{"compound": "ordered Sr0.5Ca0.5S2", "space_group": "No. 13", "method": "SCAN+rVV10", "conduction-band effective mass [m_e]": 0.66}
{"compound": "Li3AgBr3I", "space_group": "Cm", "method": "r2SCAN+SOC", "conduction-band effective mass [m_e]": 0.38}
{"compound": "AgBiF4", "space_group": "No. 123", "method": "DFT (LDA)", "conduction-band effective mass [m_e]": 0.47}
{"compound": "RbK2H3", "space_group": "No. 71", "method": "DFT-PBEsol", "conduction-band effective mass [m_e]": 0.51}
{"compound": "ordered Hg0.5Zn0.5S", "space_group": "No. 31", "method": "DFT-r2SCAN", "conduction-band effective mass [m_e]": 0.11}
{"compound": "MgY2O4", "space_group": "No. 63", "method": "PBEsol+U", "conduction-band effective mass [m_e]": 0.95}
{"compound": "Al2CO", "space_group": "P-4m2", "method": "DFT-r2SCAN", "conduction-band effective mass [m_e]": 0.28}
{"compound": "Li2SiF6", "space_group": "P-31m", "method": "mBEEF", "conduction-band effective mass [m_e]": 0.76}